Simulation summary

| crystal | system | functional | theoretical smallest direct gap [eV] | measured |
|---|---|---|---|---|
| hexagonal lanthanum(III) oxide | +3.6% shear strain between [1-100] and [0001] | PBEsol | 3.863 | La2O3 (C-form, Ia-3): optical gap = 5.6 eV (film, onset of strong absorption, UV absorption edge) |